Relaxed structures from a DFT study of the reaction Al(CH3)2Cl* → Al(CH3)2* + Cl* on Al/Ni-terminated NiAl(110) precovered with 3.2 PF3 per nm²

They can include metastable forms and reference structures, such as a clean host or a free molecule. Learned potentials proposed many of the starting structures, and made any amorphous part.

A slab (Al32F9Ni32P3), relaxed in rev-vdW-DF2 with the first 32 atoms held:
76
Lattice="9.9787 0 0 -3.3262 9.408 0 0 0 25" pbc="T T F"
Ni 0 0 6
Al 2.495 0 6
Ni 4.989 0 6
Al 7.484 0 6
Al -0.832 2.352 6
Ni 1.663 2.352 6
Al 4.158 2.352 6
Ni 6.652 2.352 6
Ni -1.663 4.704 6
Al 0.832 4.704 6
Ni 3.326 4.704 6
Al 5.821 4.704 6
Al -2.495 7.056 6
Ni 0 7.056 6
Al 2.495 7.056 6
Ni 4.989 7.056 6
Al 0.832 1.176 8.037
Ni 3.326 1.176 8.037
Al 5.821 1.176 8.037
Ni 8.316 1.176 8.037
Ni 0 3.528 8.037
Al 2.495 3.528 8.037
Ni 4.989 3.528 8.037
Al 7.484 3.528 8.037
Al -0.832 5.88 8.037
Ni 1.663 5.88 8.037
Al 4.158 5.88 8.037
Ni 6.653 5.88 8.037
Ni -1.663 8.232 8.037
Al 0.832 8.232 8.037
Ni 3.326 8.232 8.037
Al 5.821 8.232 8.037
Ni 6.663 2.342 10.021
Al 4.16 2.355 10.035
Ni 3.313 4.711 10.021
Al 5.818 4.7 10.036
Ni -0.006 7.059 10.048
Ni -3.321 9.403 10.05
Al -0.816 2.372 10.08
Ni 1.656 2.364 10.057
Ni -1.658 4.693 10.057
Al 0.817 4.686 10.083
Al -2.486 7.07 10.081
Al 2.508 7.077 10.08
Ni 4.976 7.057 10.056
Al -0.84 9.397 10.08
Ni 1.676 9.406 10.057
Al 4.145 9.389 10.083
Ni 8.321 1.182 11.945
Ni 1.666 5.888 11.945
Ni 3.35 1.211 11.953
Ni 4.987 3.525 11.974
Ni 6.632 5.853 11.953
Al 0.84 1.177 12.085
Al 5.814 1.214 12.142
Al 2.532 3.536 12.141
Al 7.437 3.522 12.135
Al 4.166 5.834 12.134
Al -0.836 5.874 12.087
Al 0.826 8.241 12.085
Al 5.813 8.227 12.087
Ni -0.003 3.529 12.257
Ni -1.665 8.234 12.261
Ni 3.324 8.23 12.257
P -0.029 3.492 14.339
P -1.696 8.198 14.343
P 3.292 8.185 14.339
F 0.367 2.162 15.108
F 8.601 3.771 15.125
F -1.152 6.925 15.118
F 4.025 7.019 15.123
F 1.904 8.083 15.102
F 6.901 8.314 15.114
F 0.892 4.476 15.168
F -0.912 9.288 15.174
F 3.884 9.391 15.174
